Q: What does DFT-PBEsol give for Ni5Sn (space group C2/m, monoclinic)?
A: The density of states N(E) averaged over approximately E_F ± 0.2 eV is 1.211 states/eV per atom.

Task: estimate the PBEsol+DMFT result for LaFe2Pb (space group P6_3/mmc, hexagonal).
Answer: theoretical energy band gap 0.0 eV

Q: What does DFT (r2SCAN) give for Ba2IrCuZn4 (space group Amm2, orthorhombic)?
A: The volumetric mass density is 7.206 g/cc, the average nearest-neighbor distance is 2.691 Å, the cell length a is 7.472 Å, the b lattice parameter is 4.198 Å, the lattice parameter c is 11.63 Å and the mean bond length between the Zn site and its 6 nearest neighbours is 2.639 Å.

Task: estimate the GLLB-SC result for ordered Al0.5Ga0.5Te (space group Cm, monoclinic) (-1.5% biaxial strain in the (001) plane).
Answer: directional harmonic mean hole mass ⟨1/m_h*⟩⁻¹ 0.380 m0

Task: estimate the DFT (LDA) result for Ga2Al2NP3 (space group Cm, monoclinic) (+2% biaxial strain in the (100) plane) (remark: doubtful).
Answer: electron effective mass 0.17 m0

Q: What does PET-MAD-S 1.6 (machine-learned potential) give for Ag2BiSbSe4 (space group Cmme, orthorhombic) (remark: without LO-TO splitting)?
A: The top zone-centre optical mode is 182 cm-1.

Q: What does HSE06+D3 give for H8TiAs2F6 (space group P-3m1, trigonal)?
A: The theoretical E_g^dir is 7.076 eV.

Q: What does hybrid DFT (HSE06) give for Ti2AlRuN4 (space group P-6m2, hexagonal)?
A: The density of states N(E) averaged over approximately E_F ± 0.2 eV is 0.288 states/eV per atom.

Task: estimate the r²SCAN+rVV10 result for GeH2I2 (space group C2/m, monoclinic).
Answer: mean bond length between the I site and its 4 nearest neighbours 3.075 Å

Q: What does DFT-PBEsol give for RbCrTeO6 (space group P312, trigonal) (at 5 GPa) (remark: doubtful: the gap is so narrow that the bands may be inverted)?
A: The directional harmonic mean hole mass ⟨1/m_h*⟩⁻¹ is 2.151 m0.

Task: estimate the PET-OMAD-S (machine-learned potential) result for CuAsSe4 (space group C2/c, monoclinic) (remark: doubtful: it relaxed to a cell whose proportions differ from the given one's by over 8%).
Answer: average volume per atom 24 Å^3/atom

Q: What does DFT (r2SCAN) give for chromium(III) selenide (Cr2Se3) (space group P-31c, trigonal) (+1% biaxial strain in the (0001) plane)?
A: The cell length a is 6.395 Å, the lattice parameter c is 11.69 Å, the volumetric mass density is 5.472 g/cc, the average nearest-neighbor distance is 2.531 Å, the shortest Cr–X distance (X in the first shell) is 2.525 Å and the maximum distance from Cr to its first-shell neighbors is 2.570 Å.
In experiments on unstrained Cr2Se3 (M (monoclinic, I2/m), C2/m), the density is 5.84 g/cm³ (X-ray density).

Q: What does r²SCAN+SOC give for Sc4AuCu2Zn (space group R-3m, rhombohedral)?
A: The theoretical energy band gap is 0.0 eV.

Q: What does rev-vdW-DF2 give for ZrSSe (space group Cm, monoclinic) (on the lattice of MoSSe)?
A: The density of states N(E) averaged over approximately E_F ± 0.2 eV is 0.436 states/eV per atom.

Q: What does DFT-PBEsol give for LaAsS4 (space group I4_1/a, tetragonal)?
A: The polycrystalline shear modulus in the Voigt-Reuss-Hill approximation is 19.40 GPa, the isotropic Young's modulus in the Voigt–Reuss–Hill (VRH) scheme is 52.93 GPa, the elastic tensor component C11 is 99.24 GPa, the elastic tensor component C12 is 60.28 GPa and the elastic tensor component C13 is 45.83 GPa.

Q: What does r²SCAN+D3(BJ) give for C20H8N2S4 (space group P2_1/c, monoclinic) (at 2 GPa)?
A: The theoretical energy band gap is 2.0 eV.